Formula & Symmetry & System & Method & Remark & Result & experimental value \\
\hline
Cu₂HfAs₂ & P-3m1 & Si_As defect, 1 in 18 & PET-OMat-S (machine-learned potential) & - & substitution energy E_sub 0.4 eV & - \\
ordered Hf₀.₅Zr₀.₅N & Pmmn & - & DFT-PBEsol & - & volume 12 A^3/atom & - \\
RhPt3Cu12 & P4/mmm & Ni substituting for Cu (site 3 of 5), 8.33% Ni & rMGGAC & - & N(E) within ~0.4 eV of E_F 0.714 states/eV per atom & - \\
SnSb₂Te₄ & R-3m & Cr_Sb defect, 1 in 8 & rVV10 & - & cell spin magnetic moment 3 μB; largest on-site spin moment 3.124 μB & - \\
MgYPd & - & (001) film, about 13 Å thick (on the ordered crystal's own axes), with Lu for the outermost Y & DFT-PBEsol & - & calculated electronic band gap 0.0 eV & - \\
β-W & - & (311) surface, 5.9 Å film & spline MEAM (force field) & - & E_surf 3.2 J/m² & W (Im-3m): mean surface energy = 2.9 J/m² \\
ScTeSe & Cmcm & P_Te defect, 8.33% P & rMS-RPBEl & - & N(E) within ~0.4 eV of E_F 0.201 states/eV per atom & - \\
ZrPd₅Ag₂ & I4/mmm & Hᵢ[0] defect, 32-atom cell & DFT-PBEsol & - & N(E) within ~0.4 eV of E_F 0.353 states/eV per atom & - \\
ZrTiSi & - & (001) film, about 7 Å thick (on the ordered crystal's own axes), with Hf for the outermost Zr & DFT-HSE06 & - & calculated electronic band gap 0.0 eV & - \\
Ca₂Ir₂In & - & slab model of the (100) surface, about 10 Å thick (on the ordered crystal's own axes), with Y for the outermost Ca & DFT-HSE06 & - & WF 3.3 eV & - \\
In₃Te₄ & R-3m & As_In defect (site 1 of 2), 1 in 12 & r2SCAN+rVV10 & - & N(E) within ~0.4 eV of E_F 0.264 states/eV per atom & - \\
AlGa₃Se₄TeS & Pm & - & DFT-HSE06 & - & average nearest-neighbor distance around Ga (CN = 4) 2.444 angstrom; average nearest-neighbor distance around Al (CN = 4) 2.422 angstrom & - \\
Cd₄ZnS₃Se₂ & Cm & - & DFT-HSE06 & - & unit-cell parameter a 13.86 angstrom; lattice parameter b 4.150 angstrom; c 10.22 angstrom; calculated density 4.996 g cm⁻³; average nearest-neighbor distance 2.497 angstrom; angle β between the conventional lattice vectors a and c 119.6 ° & - \\
Hf₃Fe₈Sn & Cm & Cu_Fe defect (site 2 of 4), 1 in 24 & DFT-r2SCAN & - & N(E) within ~0.4 eV of E_F 0.595 states/eV per atom; spin polarization around the Fermi energy -19.37 %; cell spin magnetic moment 43.95 μB; largest on-site spin moment 2.329 μB & - \\
TaVMo₈Si₆ & C2 & neutral vanadium-on-Si antisite defect (next to 8 Mo and 2 Si), 32-atom cell, from the pure elements & vdW-DF-cx & doubtful: it includes the strain energy of another functional's geometry & E_f 1.7 eV & - \\
Sr₂MgTeO₆ & C2/m & - & PBEsol+D3(BJ) & - & calculated widest band gap in the vicinity of the Fermi level 2.872 eV; calculated energy gap between occupied and unoccupied states 2.872 eV & - \\
YbOs₂ & P6₃/mmc & - & rMS-RPBEl & - & N(E) within ~0.4 eV of E_F 0.958 states/eV per atom & - \\
CoPdNi₂ & P3m1 & (11-20) surface, 5.1 Å film & DFT-HSE06 & doubtful: the run may have ended in a false, metastable or unconverged electronic or spin state & N(E) within ~0.2 eV of E_F 0.255 states/eV per atom; spin polarization around the Fermi energy -1.11 %; largest on-site spin moment 2.299 μB & - \\
Ti₃HfCN₃ & Amm2 & V_C[0] defect, 32-atom cell & DFT-PBEsol & - & N(E) within ~0.4 eV of E_F 0.376 states/eV per atom & - \\
CoSe₂ & P-3m1 & - & DFT (LDA) & - & N(E) within ~0.2 eV of E_F 0.648 states/eV per atom; ⟨v_F⟩ 4.363 10⁵ m/s & - \\
NbNi2 & I4/mmm & (001) surface, 15.6 Å film & r2SCAN+rVV10 & doubtful: it includes the strain energy of another functional's geometry & E_surf 2.9 J/m² & - \\
Mo5Ir4Ni & P4/mmm & (101) surface, 10.8 Å film & HISS & doubtful: it includes the strain energy of another functional's geometry & E_surf 3.4 J/m² & - \\
Pb₅Sn₂S₅Se₂ & Cm & Ga_Pb defect (site 1 of 5), 1 in 15 & DFT-r2SCAN & - & unit-cell parameter a 7.297 angstrom; lattice parameter b 4.217 angstrom; c 24.36 angstrom; volume change per atom -0.665 % & - \\
Pd2NiAu & R-3m & - & r2SCAN+rVV10 & - & calculated electronic band gap 0.0 eV & - \\
BaPtS₆ & P-1 & - & DFT-r2SCAN & - & unit-cell parameter a 5.598 angstrom; lattice parameter b 5.967 angstrom; c 7.721 angstrom & - \\
K₂MgH₄ & I4/mmm & (001) surface, 20.1 Å film & DFT-HSE06 & - & electron affinity χ 0.6 eV & - \\
Hf₃Te₂ & I4/mmm & - & DFT-HSE06 & - & N(E) within ~0.4 eV of E_F 0.399 states/eV per atom & - \\
ScFe₄Ga & F-43m & V_Fe[0] defect, 24-atom cell & DFT-HSE06 & - & N(E) within ~0.4 eV of E_F 0.397 states/eV per atom; spin polarization around the Fermi energy -23.96 %; cell spin magnetic moment 40.13 μB; largest on-site spin moment 3.111 μB & - \\
Ga₂AlB₂P₅ & Cm & - & DFT-r2SCAN & - & calculated widest band gap in the vicinity of the Fermi level 0.997 eV; calculated energy gap between occupied and unoccupied states 0.997 eV & - \\
Ti₄CSb₂P & P-3m1 & Oᵢ[0] defect, 32-atom cell & DFT-r2SCAN & - & N(E) within ~0.4 eV of E_F 0.534 states/eV per atom & - \\
V4SeS3 & Pm & - & DFT-r2SCAN & - & N(E) within ~0.4 eV of E_F 0.814 states/eV per atom; mixing energy relative to VS and VSe in the Pnma structure 16.70 meV/atom & - \\
Ni2PtI9 & P3 & - & DFT-PBEsol & - & calculated density 6.583 g cm⁻³; average nearest-neighbor distance 2.648 angstrom; unit-cell parameter a 6.685 angstrom; c 9.481 angstrom; average nearest-neighbor distance around Pt (CN = 6) 2.697 angstrom; average nearest-neighbor distance around Ni (CN = 6) 2.660 angstrom & - \\